First-principles data

a-In-Ga-O (cation ratio In:Ga = 1:1), O atom (bonded to 1 In and 2 Ga; 3.29 Å from the defect) at interstitial H (charge -1; as H on metal; nearest metals In at 1.8 Å, Ga at 2.9 Å, Ga at 3.0 Å, Ga at 3.2 Å and Ga at 3.3 Å); DFT (r2SCAN) (remark: not checked against measurements; a learned potential made the glass; usually not the lowest form at this charge; without the cell's charged background, about 0.2 eV higher per unit of positive charge; with the core hole its sign may differ); ΔEB(O 1s, initial state) with respect to the pristine-film O average -0.59 eV; initial-state O 1s core-level shift (CLS) from the same atom's binding energy in the pristine structure -0.24 eV
As vacancy close to the interface between Al2O3 and the As-terminated In0.5Ga0.5As(001) surface, 1.1 Å into the In0.5Ga0.5As from interface 1, the upper As-terminated (001) face of In0.5Ga0.5As against Al2O3, at a site bonded to 1 Al + 1 Ga + 1 In; TASK (remark: one site in one model; one charge is only metastable; a charge may be bound only by the small cell; the same calculation in HSE06 missed its lab check); 0/-1 CTL relative to the In0.5Ga0.5As VBM 1.11 eV
the gas-phase dissociative ionization e⁻ + BCl2(acac) → BCl2 + acac⁺ (rearranged) + 2 e⁻, acac: acetylacetonato; CCSD(T)//ωB97X-D3(BJ) (remark: not checked against measurements); thermodynamic threshold energy at 0 K 14.11 eV
elementary step RhCl(CO)2* + B* ⟶ Rh(CO)2* + BCl* on B-precovered Rh(211) at 10.3 B per nm², 1.07 nm² cell; r²SCAN+rVV10//rev-vdW-DF2 (remark: the same calculation in rev-vdW-DF2 missed its lab check on clean surfaces' barriers; the surface itself rearranges; the clean surface was searched harder than the layer; the slab's lower magnetic state isn't used); change in apparent activation energy relative to the clean surface, both measured from the gas phase 1.08 eV
K-for-Zr substitution in amorphous ZrB2, mean over sites; DFT (r2SCAN) (remark: not checked against measurements; a learned potential made the glass; sites were chosen for an easy hop of the host's atom); binding energy to a neighboring Zr vacancy (positive = attractive) 0.51 eV
cubic indium phosphide [F-43m], Rh(In), net spin 1 μB at charge +1 and 2 μB at charge 0; hybrid DFT (HSE06) (remark: the spin is unsure; such energies were too low in their lab check); Eem for electron capture at q = +1 (vertical, if radiative) 0.66 eV; vertical photoionization energy for electron emission from charge state 0 1.03 eV; vertical emission energy for radiative hole capture at charge state 0 0.32 eV; vertical photoionization energy for hole emission from charge state +1 0.69 eV
Pd solute atom at the [0001]-tilt Σ7 (21-30) symmetric GB in hexagonal close-packed Ru, substituting for Ru 2.7 Å from the boundary plane, one solute atom per 0.61 nm²; DFT (r2SCAN) (remark: this method missed its lab check); E_seg vs. substitutional solute in bulk Ru (E_seg < 0: segregation favored) -0.36 eV
4H-silicon carbide [P63mc], Sc(Si)–B(C) pair, 4H polytype, charge -1, spin 1/2, on the hexagonal site of C and the quasi-cubic site of Si, about Cs symmetry, nucleus: C with 4 Si at 1.86 to 1.90 Å, 2.82 Å from the atom with the most spin, mean of 2 alike; PBEsol on HSE06 geometries; ¹³C isotropic hyperfine parameter a_iso 20.3 MHz; axial component b of the carbon-13 hyperfine tensor (A∥ = a + 2b) 4.51 MHz; local spin population from Voronoi analysis 0.046 electrons
C-type yttrium oxide, H(i)–Ge(Y) pair, charge +1, spin 1/2, on the Y site with 6 O at a mean 2.28 Å, about C1 symmetry, nucleus: Y with 6 O at 2.22 to 2.33 Å, 3.71 Å from the atom with the most spin; DD-PBE0 on HSE06 geometries (remark: this charge is never the stable one); local spin population from Voronoi analysis 0.007 electrons
bare molybdenum (110) substrate, loss peak (mostly the antisymmetric C-H stretch of CH3 bonded to N) in the infrared difference spectrum (after less before, reacting groups only, field normal to the surface, 20 cm-1 line width) of the step NMe2* + H* → HNMe2 (earlier: HNMe2 dissociates at a bond to H), 1.1 nm² cell; r²SCAN+rVV10 (remark: not checked against measurements; the product may have lower forms); loss of infrared intensity per cell, expressed as that of a single line of equal height 1.1 km/mol
Co substituting for Ti at the (113) twin boundary in C54 TiSi2, 1.4 solute atoms per nm², with a the shortest axis and c the longest; DFT (r2SCAN) (remark: not checked against measurements); ΔE_seg, most stable site, referenced to the like site in bulk TiSi2 (negative for binding) -1.83 eV
amorphous In-Ga-Zn-O (In:Ga:Zn = 3:2:1), In atom (bonded to 6 O; 1.88 Å from the defect) at an O vacancy (charge +2; the missing O was bonded to 1 In and 2 Ga; nearest metals In at 1.9 Å, Ga at 2.2 Å, Ga at 2.7 Å, Ga at 3.4 Å and Ga at 3.5 Å); DFT (r2SCAN) (remark: such values missed their lab check, which had only other elements; a learned potential made the glass; includes a lasting rearrangement of the glass); ¹¹⁵In NMR quadrupolar coupling parameter C_Q 188 MHz; quadrupolar asymmetry parameter ηQ 0.72
CHCHCCHO* on Ir(100); optB88-vdW//rev-vdW-DF2 (remark: the same calculation in rev-vdW-DF2 missed its lab check); ΔEf (vs. CH4(g), H2O(g), H2(g)) 3.10 eV
polar orthorhombic (Pca21) HfO2 with S on 1.56% of the anion sites, stress-free, Hf32O63S cell, uniform polarization reversal with the polar and spacer layers swapping roles; r²SCAN+rVV10; volume per cation at the transition state 35.38 Å3; computed energy band gap (at the transition state) 4.51 eV
gas-phase dissociative ionization e⁻ + SbMe2(tBu) → SbMe2⁺ + tBu + 2 e⁻; CCSD(T)//ωB97X-D3(BJ) (remark: not checked against measurements); thermodynamic threshold energy at 0 K 9.71 eV
H interstitial defect in amorphous InGaZnO4, 168-atom sample no. 1; HISS + transition-state theory with r²SCAN prefactors (remark: a learned potential made the glass; the activation energy is too high, to judge by measurements); log10 of the pre-exponential factor of the diffusion coefficient in cm²/s, q = +1, from 100 to 400 °C 0.1